Computed values

crystal & system & functional & remark & net areal density of Al atoms added per cycle at 200 °C [atoms/nm²] & net areal density of Ru atoms added per cycle at 200 °C [atoms/nm²] & net areal density of Al atoms added per cycle at 300 °C [atoms/nm²] & net areal density of Ru atoms added per cycle at 300 °C [atoms/nm²] & net areal density of Al atoms added per cycle at 400 °C [atoms/nm²] & net areal density of Ru atoms added per cycle at 400 °C [atoms/nm²] \\
\hline
thermal ALD of RuAl on Al-terminated RuAl(100) from Ru(acac)2(CO)2, then Al(CH3)2Cl, then H2 & doses: 10 Pa for 2 s then 100 Pa for 10 s then 100 Pa for 10 s, with 5 s purges, acac: acetylacetonate & a mean-field microkinetic model on optB88-vdW//rev-vdW-DF2 (worse than guessing on published processes) & this model missed its lab check; the model has no sink for the precursor's carbon, so any that stays limits growth; saturation is unsure, as dense layers rebuild the surface; no growth of RuAl, with solid Al2O3 favoured; that may be false, as this functional puts deposition too far uphill; not yet steady & 0.019 & 0.00 & 0.00 & 0.00 & 0.098 & 0.048 \\